Simulation summary

Q: What does vdW-DF2 give for a Ge atom occupying a Si lattice site in LaRhSi (P2$_{1}$3, No. 198) (on 1 of 8 sublattice sites) (remark: doubtful: it includes the strain energy of another functional's geometry)?
A: The substitutional energy is 0.22 eV.

Task: estimate the r2SCAN+rVV10 result for As substituting for Al in RuAl2 (I4/mmm) (1 in 18) (remark: doubtful: it includes the strain energy of another functional's geometry).
Answer: substitutional energy 1.58 eV

Q: What does r2SCAN+D3(BJ)-ATM give for a Br atom occupying a S lattice site (4-fold site) in trivanadium tetrasulfide (P6$_{3}$/m, No. 176) (on 1 of 16 sublattice sites) (remark: doubtful: it includes the strain energy of another functional's geometry)?
A: The substitutional energy is 0.75 eV.

Task: estimate the DFT-r2SCAN result for a Sn atom occupying an In lattice site (site 3 of 3) in La$_{3}$In$_{5}$ (Cmcm, No. 63) (on 1 of 20 sublattice sites).
Answer: substitutional energy -0.47 eV

Q: What does SCAN+rVV10 give for a Sn atom occupying an As lattice site in Ba$_{2}$ScAsO$_{6}$ (Fm$\bar{3}$m, No. 225) (on 1 of 4 sublattice sites) (remark: doubtful: it includes the strain energy of another functional's geometry)?
A: The substitutional energy is 0.67 eV.

Q: What does DFT-PBEsol give for Bi substituting for Se in Zn4S3Se (P63mc) (1 in 6)?
A: The substitutional energy is 3.07 eV.

Task: estimate the MACE-MPA-0 (machine-learned potential) result for a Li atom occupying a Cd lattice site in chalcopyrite cadmium tin diarsenide (on 1 of 8 sublattice sites).
Answer: substitutional energy -0.64 eV

Task: estimate the DFT-r2SCAN result for a Bi atom occupying a Mo lattice site (site 2 of 2) in TiMo$_{2}$S$_{6}$ (Cm, No. 8) (on 1 of 6 sublattice sites) (remark: doubtful: it includes the strain energy of another functional's geometry).
Answer: substitutional energy 4.50 eV

Q: What does r2SCAN+D3(BJ) give for Sb substituting for Sn (next to 2 S and 4 Se) in HfSnSSe3 (P2/m) (1 in 4)?
A: The substitutional energy is 0.53 eV.

Q: What does PET-MAD-S 1.6+D3(BJ) (machine-learned potential) give for a Se atom occupying a S lattice site (site 3 of 6) in Bi$_{3}$InS$_{6}$ (Cm, No. 8) (on 1 of 18 sublattice sites)?
A: The substitutional energy is 0.09 eV.

Task: estimate the DFT-PBEsol result for a N atom occupying a C lattice site (next to 6 Nb) in TiNbCAs (P$\bar{3}$m1, No. 164) (on 1 of 8 sublattice sites).
Answer: substitutional energy -0.82 eV

Q: What does r2SCAN+rVV10 give for a Ge atom occupying a C lattice site (next to 3 Si and 1 Ti) in NbTi$_{2}$Si$_{2}$C$_{5}$ (P3m1, No. 156) (on 1 of 15 sublattice sites)?
A: The substitutional energy is 1.60 eV.

Q: What does DFT-r2SCAN give for a Ru atom occupying a Ge lattice site in Hf$_{3}$Ge$_{2}$ (P4/mbm, No. 127) (on 1 of 12 sublattice sites)?
A: The substitutional energy is 1.47 eV.

Task: estimate the DFT-PBEsol result for a Ga atom occupying a Sn lattice site in SnGe$_{2}$Si$_{5}$ (Amm2, No. 38) (on 1 of 4 sublattice sites).
Answer: substitutional energy -0.19 eV

Q: What does DFT-r2SCAN give for a Fe atom occupying a Zn lattice site (site 1 of 4) in Cd$_{3}$Zn$_{4}$O$_{7}$ (Cm, No. 8) (on 1 of 12 sublattice sites)?
A: The substitutional energy is 0.48 eV.

Q: What does PET-OMat-S (machine-learned potential) give for a Te atom occupying a Sb lattice site in InGa$_{4}$As$_{4}$Sb (Imm2, No. 44) (on 1 of 5 sublattice sites)?
A: The substitutional energy is -0.31 eV.

Task: estimate the revTPSS result for a Pt atom occupying a Co lattice site (12-fold site) in Co$_{2}$Al$_{5}$ (P6$_{3}$/mmc, No. 194) (on 1 of 8 sublattice sites) (remark: doubtful: it includes the strain energy of another functional's geometry).
Answer: substitutional energy -0.76 eV

Q: What does DFT-r2SCAN give for a Co atom occupying a Fe lattice site in RbFe$_{2}$Te$_{3}$ (C222$_{1}$, No. 20) (on 1 of 8 sublattice sites) (remark: doubtful: the cells may differ in a second way, such as a distortion that only some of them made, so their differences needn't come from the stated change)?
A: The substitutional energy is 0.11 eV.

Q: What does PET-MAD-S 1.6 (machine-learned potential) give for a Bi atom occupying a S lattice site in Sn$_{3}$Ge$_{2}$S$_{2}$Se$_{8}$ (P$\bar{3}$m1, No. 164) (on 1 of 6 sublattice sites) (remark: doubtful: it includes the strain energy of another functional's geometry)?
A: The substitutional energy is 2.94 eV.

Task: estimate the PET-MAD-S 1.6 (machine-learned potential) result for Mg substituting for Sn in La3Sn4Bi (I4/mcm) (1 in 16).
Answer: substitutional energy 0.46 eV

Q: What does DFT-PBEsol give for an Au atom occupying a Cd lattice site in AgCuCdGeSe$_{4}$ (I$\bar{4}$, No. 82) (on 1 of 4 sublattice sites)?
A: The substitutional energy is 1.39 eV.

Q: What does DFT-r2SCAN give for a vanadium atom occupying an Al lattice site (site 1 of 3) in ZrGa2-type TiAl$_{2}$ (on 1 of 24 sublattice sites)?
A: The substitutional energy is 0.62 eV.

Task: estimate the MACE-MPA-0 (machine-learned potential) result for a Mg atom occupying a Ca lattice site (site 3 of 3) in Ca$_{5}$Ga$_{2}$N$_{4}$ (P2$_{1}$/c, No. 14) (on 1 of 20 sublattice sites).
Answer: substitutional energy 0.80 eV

Task: estimate the DFT-r2SCAN result for a Na atom occupying a Sr lattice site in SrLa$_{2}$Ag (P4mm, No. 99) (on 1 of 8 sublattice sites).
Answer: substitutional energy 0.46 eV